Within r2SCAN+rVV10, monoclinic sodium barium plutonium chloride Na₂BaPuCl₈ (P2/m) is found to have a me*[100] of 3.3 m_e.